Q: What does DFT (r2SCAN) give for ruthenium at the Σ13 (510)[001] symmetric tilt boundary of body-centered cubic Mo (solute coverage of one atom per 0.76 nm²) (remark: not checked against measurements)?
A: The free-surface segregation energy from a substitutional site in bulk Mo (negative if bound) (solute at its most stable site on either fracture surface) is -1.22 eV.

Q: What does r2SCAN ΔSCF on r2SCAN+rVV10 geometries give for a C atom (in C2H6Al; bonded to 3 H and Al; one of 2 alike) of reacted AlHMe2 (inserted into a surface Si-Si bond) on Si(100)-(2×1), with one H on each dimer atom (coverage 0.85 per nm²) (remark: not checked against measurements; other products may be lower)?
A: The core-level C 1s binding-energy shift (relative to C bonded to 3 H and Al in gaseous AlHMe2) is -1.65 eV, the initial-state part of the C 1s shift (relative to C bonded to 3 H and Al in gaseous AlHMe2) is 0.02 eV and the final-state (screening) part of the C 1s shift (relative to C bonded to 3 H and Al in gaseous AlHMe2) is -1.67 eV.

Q: What does rev-vdW-DF2 give for an ordered monolayer of the amine C8H19N (R-NH2 → RNH2*, R = octyl) on clean W(110) single-crystal surface (areal density 4.72 nm⁻², 1-molecule supercell)?
A: The number of gauche bonds in the tails is 0 per cell, the mean number of bonds to the surface is 1 per molecule and the bond length from the molecule's N to the surface's W is 2.31 Å.

Task: estimate the DFT (PBEsol) result for a 3-atom tantalum nucleus on the clean monoclinic HfO2(-111) surface (lowest-energy structure found, unreacted with the surface) (remark: the same calculation in r2SCAN+rVV10 missed its lab check; rests on an intact structure that is metastable against reacting with the surface).
Answer: binding energy per atom against isolated adatoms (positive if bound) 2.22 eV and energy to detach one atom as an isolated adatom 3.96 eV

Task: estimate the HISS result for a regular Si-O bond near the interface of SiO2 on Si0.5Ge0.5(001) strained to Si (0.6 Å into the Si0.5Ge0.5 from interface 1, total charge 0, reaction: Si-O + H2 → Si-H + H-O) (remark: one path at one site in one model; the reactants have a lower arrangement; not checked against measurements).
Answer: forward barrier 2.42 eV and reaction energy (final less initial state) 1.56 eV

Q: What does r2SCAN+rVV10 give for an adsorbed platinum cluster of 3 atoms on single-layer WS2 (lowest-energy structure found, unreacted with the surface) (remark: this method missed its lab check)?
A: The binding energy per atom against isolated adatoms (positive if bound) is 0.80 eV, the energy to detach one atom as an isolated adatom is 1.86 eV, the energy per atom relative to the bulk metal is 2.52 eV and the binding energy per atom against free atoms (positive if bound) is 3.59 eV.

Q: What does DFT (r2SCAN) give for Si substituting for W at the coincidence interface of tetragonal WSi2(110) with Ti-terminated TiN(111) (one antisite atom per 0.71 nm², matched at 4:9 surface cells, rotated by 0.2°, TiN strained by 1.2% and 0.4%) (remark: not checked against measurements; an idealized interface, with no sites tried inside the TiN; the conductor would break within itself first)?
A: The free-surface segregation energy from a substitutional site in bulk WSi2 (negative if bound) (antisite atom on the WSi2 fracture surface) is -4.81 eV.

Task: estimate the r2SCAN-D4//ωB97X-D3(BJ) result for F atom loss from gas-phase CF3OCF=CF2 to form CF3OCCF2 (parent molecule: perfluoro(methyl vinyl ether)) (remark: not checked against measurements).
Answer: bond dissociation energy at 0 K 5.12 eV

Q: What does DFT (r2SCAN) give for the N-O pair (interstitial N and interstitial O) in Al (space group Fm-3m) (108-site supercell, 2.44 Å apart, sharing 2 host neighbours, N beside 4 Al, O beside 4 Al)?
A: The change in the relaxation volume on pairing is 1.3 Å³, the largest displacement of a host atom is 0.21 Å, the Bader charge of N is -2.44 e, the shortest N-Al distance is 1.82 Å, the Bader charge of O is -1.84 e and the shortest O-Al distance is 1.81 Å.

Q: What does transition-state theory on r2SCAN+rVV10 give for (tert-butyl)(dimethylamino)dimethylsilane adsorbed on OH-terminated amorphous SiO2 (4.1 OH nm⁻²) (at a gas pressure of 10 Pa, in a 1.45 nm² simulation cell) (remark: not checked against measurements; one patch of a glass that a learned potential made; the slab has a lower form)?
A: The log10 of the equilibrium fractional coverage by the intact molecule, ignoring reactions (250 °C) is -5.8.

Q: What does RPBE//rev-vdW-DF2 give for CHCN on the (0001) surface of cobalt (remark: the same calculation in rev-vdW-DF2 missed its lab check)?
A: The formation energy (against CH4(g), NH3(g) and H2(g)) is 4.45 eV.

Q: What does r2SCAN+rVV10//rev-vdW-DF2 give for hexagonal AlTi3 (space group P6_3/mmc) (remark: only collinear orders in a small cell were searched)?
A: The net magnetic moment per formula unit is 0.00 μB and the largest atomic moment is 0.24 μB.

Task: estimate the r2SCAN+rVV10//rev-vdW-DF2 result for cleavage of nitrogen from surface-bound CHC(CH)N, with CHCCH and N both staying adsorbed, on CoSi2(111) terminated by silicon (remark: not checked against measurements; the surface itself rearranges).
Answer: reaction energy (each species adsorbed separately) 0.98 eV

Q: What does hybrid DFT (HSE06) give for a vacancy on the O sublattice in baddeleyite (ZrO2) (O site type: 3 × Zr at mean 2.09 Å, spin polarization 1 μB at q = +1 and 0 μB at q = 0, metastable minimum used for q = 0)?
A: The mass-weighted displacement ΔQ between the charge states (+1/0) is 2.36 amu^½ Å and the largest displacement of an atom between the charge states (+1/0) is 0.17 Å.

Task: estimate the RPBE result for a Mo interstitial in tetragonal Mo5Si3 (space group I4/mcm) (remark: not checked against measurements; its lowest form is Mo on Si's site plus Si interstitial).
Answer: effective formation energy (stoichiometric crystal at 300 °C) 5.21 eV and binding energy (positive if they attract) (Mo on Si's site and Si interstitial) 0.49 eV

Q: What does HSE06 on r2SCAN geometries give for an O atom (of a hydroxyl; neighbours Ga at 1.87 Å (which has 5 O), In at 2.09 Å (6 O); H at 0.995 Å; 1.0 Å from the defect) at an O vacancy holding two H (charge +2; as one H on metal and a hydroxyl; the missing O was bonded to 2 In, 1 Ga and 1 Zn; nearest metals In at 2.0 Å, Zn at 2.1 Å, Ga at 2.3 Å, In at 2.8 Å and Zn at 3.2 Å) in amorphous InGaZnO4 (remark: such values missed their lab check; a learned potential made the glass)?
A: The quadrupole coupling C_Q of ¹⁷O is 6.14 MHz and the field-gradient asymmetry η is 0.59.

Task: estimate the HSE06 ΔSCF result for an O atom (bonded to 1 Al at 1.80 Å, 1 Ga at 1.83 Å and 1 In at 2.14 Å; 2.6 Å from the defect's centre; 0.4 Å into the amorphous Al2O3 from the interface) at an O vacancy with added F (charge +1; 2.3 Å into the amorphous Al2O3 from the interface) in a stack of amorphous Al2O3/amorphous InGaZnO4 heterostructure (remark: atoms' shifts narrowly missed their lab check; one small model of the interface; the band offset between the layers probably has the wrong sign).
Answer: core-level O 1s binding-energy shift (relative to the mean line inside the amorphous InGaZnO4 without the defect) 0.80 eV

Task: estimate the transition-state theory on RPBE with r2SCAN+rVV10's prefactor result for a single Pt adatom on the Rh(100) surface (remark: the same calculation in r2SCAN+rVV10 missed its lab check on barriers).
Answer: rate per path of hopping in the easiest direction (25 °C) 0.0041 s⁻¹, rate per path of hopping in the easiest direction (100 °C) 3.7 s⁻¹, rate per path of hopping in the easiest direction (250 °C) 8700 s⁻¹ and rate per path of hopping in the easiest direction (400 °C) 640000 s⁻¹

Task: estimate the r2SCAN+rVV10 result for ZnMe2 adsorbed on hydroxylated anatase TiO2(001), with 4.7 terminal OH per nm² (undissociated, 0.78 molecules/nm²) (remark: not checked against measurements; the real surface's reconstruction is left out).
Answer: adsorption energy (negative if bound) -0.61 eV

Q: What does LAK on r2SCAN geometries give for an O atom (bonded to 2 Ga and 1 Zn; 2.76 Å from the defect) at interstitial H (charge +1; as a hydroxyl; nearest metals Ga at 2.4 Å, Zn at 2.4 Å, Ga at 2.6 Å, Ga at 3.1 Å and Ga at 3.2 Å) in gallium zinc oxide (amorphous, 5 Ga per 1 Zn) (remark: such values missed their lab check; a learned potential made the glass; the sign means little, as η is near 1)?
A: The quadrupole coupling C_Q of ¹⁷O is 5.01 MHz.

Task: estimate the DFT (r2SCAN) result for an O atom (bonded to 3 Ga; 3.11 Å from the defect) at an O vacancy (charge +2; the missing O was bonded to 3 Ga; nearest metals Ga at 2.1 Å, Ga at 2.4 Å, Ga at 3.0 Å, Ga at 3.2 Å and Ga at 3.5 Å) in amorphous Ga2O3 (a-Ga2O3) (remark: not checked against measurements; a learned potential made the glass; the structure isn't a minimum in HSE06; includes a lasting rearrangement of the glass; without the cell's charged background, about 0.2 eV higher per unit of positive charge; with the core hole its sign may differ).
Answer: initial-state O 1s binding-energy shift (relative to its element's mean in the defect-free film) 0.98 eV and initial-state O 1s binding-energy shift (relative to the same atom without the defect) 0.07 eV

Task: estimate the PBEsol ΔSCF on r2SCAN+rVV10 geometries result for a surface N atom (bonded to H and 2 Si; 0.3 Å below the adsorbate-free surface's top heavy atom) beside reacted MeOH (split into CH3O (on Si) and H (on N)) on adsorbate-free β-Si3N4(0001) (adsorption density 0.67 nm⁻²) (remark: its lab check passed, but had no case like this; the surface is metastable, as it has a lower form; other products may be lower).
Answer: core-level N 1s binding energy (from the vacuum level of the adsorbate-free surface, calibrated to one measured line) 403.52 eV and core-level N 1s binding-energy shift (relative to the substrate's own line) 0.71 eV

Q: What does LAK + Boltzmann transport with a constant relaxation time give for hexagonal PbPdLa (space group P-62m) (structure optimized with r2SCAN) (remark: the same calculation in r2SCAN missed its lab check on Hall coefficients for a constant mean free path; so anisotropic that a polycrystal's value can lie far from the mean)?
A: The ordinary weak-field Hall coefficient at 295 K (negative if electron-like) (field along a) is 4.54 ×10⁻¹⁰ m³/C, the ordinary weak-field Hall coefficient at 295 K (negative if electron-like) (field along c) is -14.0 ×10⁻¹⁰ m³/C and the ordinary weak-field Hall coefficient at 295 K (negative if electron-like) (averaged over directions) is -1.64 ×10⁻¹⁰ m³/C.

Task: estimate the HSE06 (partly with r2SCAN force constants) + T-matrix and Boltzmann transport result for a Mo substitutional on Al in alpha-Al2O3 (neutral defect with 3 unpaired electrons, concentration 1 × 10²⁰ cm⁻³, T = 300 K, RTA) (remark: the same calculation in r2SCAN missed its lab check; leaves out scattering by the defect's spin or reorientation).
Answer: phonon frequency (below which 50% of the heat is carried) 4.1 THz and phonon mean free path (below which 50% of the heat is carried) 45 nm